Computed values

electron attachment to an isolated HfCl3(O2CH) molecule with dissociation into neutral HfCl3 and the O2CH⁻ anion
functional: ωB97M-V//ωB97X-D3(BJ)
remark: not checked against measurements
thermochemical onset at 0 K: 2.19 eV

cubic Li2RhAl in F-43m
functional: r2SCAN
remark: not checked against measurements
squared Drude plasma energy: 45.1 eV²

2H-tungsten(IV) sulfide in P63/mmc, C-for-W substitution (CW)
functional: HSE06
nearest-neighbour C–S distance, charge state 0: 1.78 Å
displacement of C from the lattice site in charge state 0: 1.18 Å
nearest-neighbour C–S distance, charge state -1: 1.79 Å
displacement of C from the lattice site in charge state -1: 1.11 Å
nearest-neighbour C–S distance, charge state -2: 1.82 Å
displacement of C from the lattice site in charge state -2: 0.79 Å

α-quartz germanium(IV) oxide, Y-for-Ge substitution (YGe), optimal growth conditions for doping, Y at -8.78 eV and Ge at -3.08 eV on a chemical-potential scale where the pure elements are 0
functional: r²SCAN with HSE06 band edges
remark: not converged with the cell's size; not checked against measurements
ΔEf(q = +3) with the Fermi energy at the VBM: -0.56 eV
ΔEf(q = +2) with the Fermi energy at the VBM: 1.71 eV
ΔEf(q = +1) with the Fermi energy at the VBM: 2.28 eV
ΔEf(q = -1) with the Fermi energy at the VBM: 6.17 eV
defect formation energy with EF halfway between the VBM and CBM: 3.43 eV

5-atom Au cluster on α-cristobalite SiO2(101) at 4.9 F nm⁻², adsorbed without reacting with the surface
functional: rev-vdW-DF2
remark: the same calculation in r2SCAN+rVV10 missed its lab check; the flat form isn't level
energy of the heaped or upright form less the flat-lying form: 0.02 eV

bare Cu(111), reaction Hf(MeCp)2Me(OMe) → Hf(MeCp)2(OMe)* + Me* (Hf(MeCp)2Me(OMe) = methoxo(methyl)bis(methylcyclopentadienyl)hafnium) at a full inhibitor layer of 3-hexyne (bound by hexyne → C6H9* + ½ H2; 2.7 per nm²), 1.48 nm² cell
functional: optB88-vdW//r²SCAN+rVV10
remark: not checked against measurements; a product has no bond to the surface, and might desorb; the inhibitors move aside, over an unknown barrier
reaction energy with the products still adsorbed, referenced to the separated reactants: 0.71 eV

the reaction 1/2 RuSi(s) + SiH3N(CH3)2(g) → 1/4 Ru2Si3(s) + 1/4 Si3N4(s) + 1/2 H2(g) + 2 CH4(g)
functional: r²SCAN+rVV10//rev-vdW-DF2
remark: not checked against measurements
ZPE-uncorrected reaction energy (electronic energies only): -3.50 eV
ΔrG at 200 °C, pi = 1 bar for every gas: -4.17 eV
ΔrG at 300 °C, pi = 1 bar for every gas: -4.30 eV
ΔrG at 400 °C, pi = 1 bar for every gas: -4.44 eV

a-SiCN:H with 21 at.% H (modeled as Si46N32C26H28), reaction Si-C + HF → Si-F + H-C of one molecule with one Si-C bond, min. found across such bonds
functional: r²SCAN on r²SCAN+rVV10 geometries
remark: barely checked against measurements; the glass is a bond-switching model; this glass's gap and easiest reactions may be those of defects; probably about 0.2 eV too low, to judge by coupled cluster on molecules
energy of the activated complex relative to the free gas and the bare glass: 0.34 eV

gaseous CoMe(CO)2, name: dicarbonyl(methyl)cobalt
functional: ωB97M-V without VV10//ωB97X-D3(BJ)
remark: not checked against measurements
rotationally averaged electronic polarisability in the static limit: 11.2 Å³

CoSi2 (cobalt disilicide), (3 3 1) slab, CaF₂ structure, non-reconstructed, cut off-axis from (111), complete Si–Co–Si sandwich atop each terrace, step-edge termination with the third lowest PBEsol energy midway between the Si-rich and Co-rich limits, fewest neighbors on Co (4), 1 fewer Si per edge repeat than bulk and terraces account for
functional: r²SCAN+rVV10 on rescaled PBEsol geometries
remark: not checked against measurements; run without spin, though a magnetic state lies lower
specific surface energy (chemical potentials midway between the pure elements' limits): 2.67 J m⁻²

α-Al2O3 in R-3c, interstitial Rh, net spin 1 μB at charge +2 and 2 μB at charge +1
functional: HISS
remark: such values missed their lab check
vertical emission energy for radiative capture of an electron by the defect in charge state +2: 3.10 eV
vertical excitation energy from the defect level to the CBM, initial charge state +1: 6.55 eV
vertical emission energy for radiative capture of a hole by the defect in charge state +1: 2.89 eV
optical ionization energy (vertical) for hole detrapping from charge +2: 6.35 eV

glassy Ga2O3, one H2O molecule, site of lowest insertion energy in one supercell, nearest atom of the unperturbed glass 2.3 Å from its center, tightest contact H–O 1.68 Å
functional: r²SCAN on r²SCAN+rVV10 geometries
remark: not checked against measurements; a learned potential made the glass; for the intact gas, which may also react with the glass
insertion energy (from the gas phase, negative when bound): -0.59 eV

gaseous TaF4(OH)⁻, doublet, anion of: tetrafluoro(hydroxo)tantalum
functional: ωB97X-D3(BJ)
Hirshfeld charge on Ta: 0.59 e
least positive Hirshfeld partial charge among the fluorine atoms: -0.36 e
maximum Hirshfeld atomic charge q_max(F): -0.30 e
Hirshfeld charge of the hydroxo ligand: -0.28 e
spin population (Hirshfeld) of the tantalum atom: 0.83
lowest Hirshfeld spin population on a single F atom: 0.01

gas-phase reaction Mo(OMe)6 + NH3 → Mo(NH2)(OMe)5 + MeOH
functional: transition-state theory on ωB97M(2)//PBE0-D3(BJ)
remark: not checked against measurements; the barrier from the reactants' complex may be much higher
log10(k′/s⁻¹), with k′ the pseudo-first-order rate constant at 100 Pa co-reactant and 200 °C: -8.2
log10(k′/s⁻¹), with k′ the pseudo-first-order rate constant at 100 Pa co-reactant and 300 °C: -6.5
log10(k′/s⁻¹), with k′ the pseudo-first-order rate constant at 100 Pa co-reactant and 400 °C: -5.2

reaction of adsorbed Al(N(CH3)2)3 with adsorbed ScBr3 to give adsorbed Al(N(CH3)2)3Br and ScBr2 on the Al/Sc-terminated (111) surface of Al3Sc
functional: rev-vdW-DF2
remark: this method puts whole depositions too far uphill
reaction energy relative to isolated adsorbed species, without coadsorbate interactions: 0.79 eV

MoCl5 + SiH(CH3)3 → MoHCl4 + SiCl(CH3)3 TS (ligand exchange, gas phase), reaction path with spin multiplicity 2
functional: ωB97X-D3(BJ)
imag. freq. (abs. value): 140 cm-1
Mo···Si separation in the additional bonding contact between the reactants: 3.23 Å
Mayer bond order of the additional Mo–Si bond between the two reactants: 0.19
total Hirshfeld charge of the reactant 1 fragment: -0.15 e
α minus β electron population on the first reactant's atoms: 1.01

bare Co(0001), ethanol adsorbed, 0.84 nm² cell
functional: r²SCAN+rVV10
molecular E_ads, negative for exothermic adsorption: -0.78 eV

rutile TiO2 with 2 Al for Ti and 1 O vacancy in 8 formula units, lowest arrangement found, (110) film at +1% biaxial strain, space group Cm, the ideal rutile cell's axes a ≤ b, single domain at 0 K and fixed strain
functional: r²SCAN+rVV10 with PBEsol's Born charges and ε∞
remark: this method missed its lab check; undoped rutile TiO2 comes out much too soft
average static permittivity ⟨εs⟩: 60.1
static relative permittivity along the film normal: 34.8
static dielectric constant along a: 35.3
static dielectric tensor component εbb: 35.3
zero-frequency relative permittivity for E ∥ c: 110

Si (elemental silicon), H at a substitutional site (HSi)
functional: HSE06
remark: unreliable, as a larger cell changes the relaxation energy greatly; this method missed its lab check on levels
Franck–Condon shift for hole capture at charge -1: 0.33 eV
⟨ħω⟩ (h⁺ capture, initial q = -1): 41 meV

Si-H bond cleavage in Si(GeH3)2F-H (SiGe cluster model) by aqueous HF2⁻, explicit solvation by 3 further H2O, 1 mol dm⁻³ etchant, by an associative mechanism
functional: ωB97M-V/C-PCM//B3LYP-D4
remark: this method missed its lab check; the change with temperature is unreliable; B3LYP-D4 and ωB97M-V disagree, so the saddle may be misplaced
log10 of the per-bond transition state theory rate in s⁻¹ at 80 °C in 1 M etchant: 2.9

4H-SiC in P63mc, As on Si's site next to C on Si's site, 4H polytype, charge +1, C1 symmetry, local vibrational mode: the 2nd highest of 6 found about its light atoms, mostly of atoms other than the defect's C, in a phonon gap
functional: HSE06 at r²SCAN's lattice
remark: its lab check passed, but had no case like this; the defect has a further local mode, which wasn't calculated
harmonic wavenumber ν̃: 722 cm-1

Σ25 (710)[001] symmetric tilt grain boundary in bcc Mo
functional: LAK + Landauer transport
remark: the same calculation in r2SCAN missed its lab check
ASR (area-specific resistance): 0.487 fΩ m²
average electron reflection coefficient: 36.7 %
Landauer conductance per unit cross-sectional area: 0.7544 ×10¹⁵ S/m²

bixbyite diindium trioxide, O-O pair (O_i–O_i), charge 0, atom: In with 7 O at 2.16 to 2.22 Å, 2.2 Å from the defect
functional: HSE06 ΔSCF on r²SCAN geometries
remark: such values missed their lab check, which had only other elements
In 3d core-level shift relative to the same site in the perfect crystal: -0.04 eV
In 3d binding energy minus its site-averaged value in the defect-free lattice: -0.02 eV

W(110) (clean surface), reaction Ta(NMe2)5 → Ta(NMe2)4* + NMe2* (Ta(NMe2)5 = pentakis(dimethylamido)tantalum) at a full inhibitor layer of butanethiol (bound by BuSH → C4H9* + S* + ½ H2; 2.7 per nm²), 1.48 nm² surface unit cell, gas-phase pressure of 10 Pa
functional: transition-state theory on optB88-vdW//r²SCAN+rVV10
remark: not checked against measurements; an unconfirmed saddle; the inhibitors move aside, over an unknown barrier; with estimated vibrations
Arrhenius activation energy Ea with the adsorbed state as initial state, T = 250 °C: 1.63 eV
decadic logarithm of the rate coefficient in s⁻¹ for reaction out of the adsorbed state at 250 °C: -6.1
log10 of the gross forward rate per site in s⁻¹ at 250 °C, not corrected for the reverse reaction: -11.6

a shorted capacitor of wurtzite Al0.75Sc0.25N (0001) between Ti-ended TiB2(0001) electrodes, 8 cation planes thick, ordered alloy with zigzag chains of the rarer cation, AlB2-type TiB2 strained to fit the film, abrupt single-domain model
functional: TASK on r²SCAN+rVV10 geometries
remark: the same calculation in HSE06 missed its lab check; the electrode is strained by up to 6.8%
n-type SBH (polarization away from the interface): 1.42 eV
electron barrier Φe at the interface with positive bound polarization charge: 1.97 eV
p-type Schottky barrier with polarisation pointing away from the interface: 3.43 eV
p-type Schottky barrier with polarisation pointing towards the interface: 2.88 eV

substitutional Si_(1−x)As_x (Fd-3m, x = 3.12%, [As] = 1.5×10²¹ cm⁻³), neutral dopants arranged periodically, cell fixed to the undoped r2SCAN cell
functional: r2SCAN
remark: not checked against measurements
difference in Fermi level depth in the conduction band (with SOC minus without, undoped host, rigid bands, equal electron count): 0.000 eV

a vacancy of Se in free-standing monolayer SnSe (puckered)
functional: r²SCAN+rVV10
ground-state charge for electron chemical potential at midgap: 0.00 e

wurtzite-type GaN with indium substituted on 33.3% of the cation sites, film orientation (0001), +3% biaxial strain, single quasi-random Ga32In16N48 supercell, mono-domain
functional: r²SCAN+rVV10
remark: not checked against measurements
elastic constant C11: 262 GPa
elastic constant C12: 90 GPa
elastic constant C13: 89 GPa
elastic constant C33: 271 GPa
elastic constant C44: 81 GPa

elementary step CCO* + * → CO* + C* on Ru(10-11)
functional: rev-vdW-DF2
remark: this method missed its lab check
energy barrier for the surface reaction from the adsorbed initial state: 0.49 eV

3-layer MoSe2 slab with the stacking sequence AbA-CaC-AbA, stacking read from the bottom up, capitals denote anions, perpendicular displacement field D/ε0, positive from bottom to top, ions clamped, steps taken as upper minus lower vacuum with the bare field's potential drop subtracted
functional: r²SCAN+rVV10
remark: not checked against measurements
potential step at an applied field of 2 V/nm: 3348.9 mV

cubic NiAl (nickel monoaluminide) in Pm-3m, self-supporting film (orientation (110), thickness 0.61 nm), 3 atomic layers thick, top surface covered by an ordered hydrogen overlayer at 8.6 atoms nm⁻², T = 300 K, current ∥ [001]
functional: PBEsol on rescaled r²SCAN geometries
remark: not checked against measurements
ballistic conductance normalised to width: 7.21 G₀/nm
ballistic conductance per unit cross-sectional area: 0.920 ×10¹⁵ S/m²
specific ballistic conductance (G/A) divided by its bulk value: 0.925
ratio of electrical conductivity to that of the bulk for a common constant relaxation time: 0.673
ballistic conductance ratio G/G_clean (same crystallographic direction): 0.767

amorphous InGaZnO4, 10 O atoms (those within 4 Å of the defect) at an O vacancy (charge 0; the missing O was bonded to 1 Ga and 2 Zn; nearest metals Ga at 1.5 Å, Zn at 1.5 Å, Zn at 2.2 Å, Ga at 3.2 Å and Ga at 3.6 Å)
functional: r2SCAN
remark: not checked against measurements; a learned potential made the glass
mean O 1s ΔBE (initial state, same atoms, defective minus defect-free): 0.07 eV